Calculated properties

[r²SCAN] Al4RhCo3 (P4/mmm): Re(ε) at 633 nm = 1.1, ε2 at 633 nm = 16
[r²SCAN] AuNi2MnN (P4/mmm): Re(ε) at 633 nm = 4.4, ε2 at 633 nm = 18
[r²SCAN] Ru4NbZr3 (Pmmm): Re(ε) at 633 nm = 8.0, ε2 at 633 nm = 26
[r²SCAN] In2Pt8As (P4/mmm): Re(ε) at 633 nm = -7.7, ε2 at 633 nm = 36
[r²SCAN] NaAuSn (Pnma): Re(ε) at 633 nm = -4.0, ε2 at 633 nm = 24
[r²SCAN] Ru4Zr3Y (R-3m): Re(ε) at 633 nm = 1.3, ε2 at 633 nm = 20
[r²SCAN] Ag4Zn4Al (I4/mmm): Re(ε) at 633 nm = -20, ε2 at 633 nm = 19
[r²SCAN] Ca2Ag3GaAl4 (P-4m2): Re(ε) at 633 nm = -3.0, ε2 at 633 nm = 15
[r²SCAN] AlGa2Au4Sr (R-3m): Re(ε) at 633 nm = -6.9, ε2 at 633 nm = 22
[r²SCAN] Ti6Si2P (P-62m): Re(ε) at 633 nm = -6.0, ε2 at 633 nm = 18
[r²SCAN] Cu2CoGa (F-43m): Re(ε) at 633 nm = -13, ε2 at 633 nm = 20
[r²SCAN] HfScN2 (P4/mmm): Re(ε) at 633 nm = -5.9, ε2 at 633 nm = 0.92